Simulation summary

Task: estimate the r²SCAN result for iridium-193 Mössbauer spectra of Mg₂IrB₆ (#55).
Answer: Mössbauer quadrupole splitting of iridium 0.74 mm/s, V_zz at the Ir nucleus 4.58 ×10²¹ V/m² and Ir-site field-gradient asymmetry parameter 0.51

Task: estimate the r²SCAN result for gold-197 Mössbauer spectra of CaLaMg₂Au₄ (#123).
Answer: Mössbauer quadrupole splitting of gold 0.16 mm/s, V_zz at the Au nucleus 1.46 ×10²¹ V/m² and Au-site field-gradient asymmetry parameter 0.64

Q: What does r2SCAN+rVV10 give for gold-197 Mössbauer spectra of Cs₂AuCl (#63)?
A: The Mössbauer quadrupole splitting of gold is 2.02 mm/s, the V_zz at the Au nucleus is 18.5 ×10²¹ V/m² and the Au-site field-gradient asymmetry parameter is 0.41.

Task: estimate the r²SCAN result for iridium-193 Mössbauer spectra of VRhIrPt (#47).
Answer: Mössbauer quadrupole splitting of iridium -0.87 mm/s, V_zz at the Ir nucleus -5.62 ×10²¹ V/m² and Ir-site field-gradient asymmetry parameter 0.23